Calculated properties

| Compound | Symmetry | Case | Method | Remark | Result |
|---|---|---|---|---|---|
| non-crystalline In2O3 | - | O atom (bonded to 4 In; 3.30 Å from the defect) at interstitial H (charge -1; as H on metal; nearest metals In at 1.9 Å, In at 2.0 Å, In at 2.8 Å, In at 2.8 Å and In at 3.1 Å) | r2SCAN | not checked against measurements; a learned potential made the glass; usually not the lowest form at this charge; includes a lasting rearrangement of the glass; without the cell's charged background, about 0.2 eV higher per unit of positive charge; with the core hole its sign may differ | initial-state contribution to the O 1s binding energy shift from the average over O atoms in the defect-free film 0.40 eV; O 1s binding energy shift in the initial-state approximation, relative to the same atom without the defect -0.17 eV |
| an isolated pair of neutral Be and Al atoms | - | lowest electronic state found, relative to the separate atoms | scalar-relativistic MP2 | not checked against measurements | interatomic potential energy U(r) at r = 1.2 Å 12.06 eV; interatomic potential energy U(r) at r = 1.3 Å 8.651 eV; interatomic potential energy U(r) at r = 1.4 Å 6.037 eV; interatomic potential energy U(r) at r = 1.5 Å 4.080 eV; interatomic potential energy U(r) at r = 1.6 Å 2.667 eV; interatomic potential energy U(r) at r = 1.8 Å 1.052 eV |
| zinc-blende GaP | F-43m | Si on P's site | r2SCAN | - | net atomic charge of Si from Bader analysis, defect charge state 0 -0.18 e; net atomic charge of Si from Bader analysis, defect charge state -1 -0.18 e |
| alpha-quartz SiO2 | P3221 | C on O's site next to interstitial Cu, charge 0, spin 1/2, about C1 symmetry, nucleus: Si with 3 O at 1.63 to 1.65 Å and 1 C at 1.76 Å, 1.76 Å from the atom with the most spin, mean of 2 alike | DD-PBE0 on HSE06 geometries | - | spin-up minus spin-down electron count in the atom's Voronoi cell 0.026 electrons |
| I⁻ formation from gas-phase BBrI⁻ by neutral loss of BBr | - | - | ωB97M-V//ωB97X-D3(BJ) | not checked against measurements | energy change on dissociation at 0 K 0.71 eV |
| an isolated pair of neutral Y and Sb atoms | - | lowest electronic state found, relative to the separate atoms | scalar-relativistic CCSD(T) | not checked against measurements | interatomic potential energy U(r) at r = 1.5 Å 36.47 eV; interatomic potential energy U(r) at r = 1.8 Å 11.00 eV; interatomic potential energy U(r) at r = 2 Å 3.820 eV; interatomic potential energy U(r) at r = 2.2 Å -0.006 eV; interatomic potential energy U(r) at r = 2.4 Å -1.669 eV |
| RhAl | Pm-3m | O trapped at a vacancy of Rh, O next to 4 Al and 1 Rh | r2SCAN | - | nearest O–Al separation 1.99 Å; nearest O–Rh separation 2.12 Å; distance from O to the nearest ideal Rh lattice site (vacant) 1.14 Å |
| Si–Si scission by OH⁻(aq) at SiF2-Si in a Si(100) cluster model (edge site, H-terminated Si10 cage) | - | 1 M etchant, 3 more waters treated explicitly, associative channel | PBE0-D3(BJ)/SMD//B3LYP-D4 | this method missed its lab check; rough, as its top isn't a saddle | effective activation Gibbs energy at 25 °C (maximum rise above the lowest preceding minimum, reactants included) 45.7 kJ/mol; common logarithm of the transition-state theory (TST) rate per bond per second in 1 molar etchant at 25 °C 4.8 |
| rutile phase of TiO2 | - | (100) film strained 50% of the way to the lattice of RuO2, space group Pnn2, the ideal rutile cell's axes, single domain at 0 K and fixed strain | PBEsol | the same calculation in r2SCAN+rVV10 missed its lab check; functionals disagree on how polar it is; the cell is polar, so this may be a frozen ferroelectric's response; undoped rutile TiO2 comes out much too soft | average static dielectric constant 167; out-of-plane static κ 183; static κ along the a axis 183; ε_b(0) 162; static permittivity ε_c 157 |
| clean TiN(100) surface | - | ordered monolayer of the carboxylic acid C5H10O2 (R-COOH → RCOO* + ½ H2, R = butyl), 4.48 molecules/nm², 2 per cell | rev-vdW-DF2 | this kind of calculation missed its lab check; such tilts were far too large | average cant angle of the tails, measured from the surface normal 44 degrees |
| amorphous mixed oxide of indium, gallium and zinc in the atomic proportions 1:1:2 | - | Zn atom (bonded to 4 O; 3.53 Å from the defect) at an O vacancy holding one H (charge +1; as H on metal; the missing O was bonded to 1 Ga and 2 Zn; nearest metals Ga at 1.8 Å, Zn at 2.0 Å, Zn at 2.5 Å, Zn at 3.5 Å and Zn at 3.7 Å) | r2SCAN | such values missed their lab check; a learned potential made the glass; the sign means little, as η is near 1 | C_Q(⁶⁷Zn) 24.4 MHz; EFG asymmetry parameter η 0.94 |
| gaseous Mo(NH2)4⁻ | - | doublet, anion of: tetraamidomolybdenum | ωB97M-V//ωB97X-D3(BJ) | a ground state's spin is unsure | E_el(quartet) − E_el(doublet) 0.14 eV |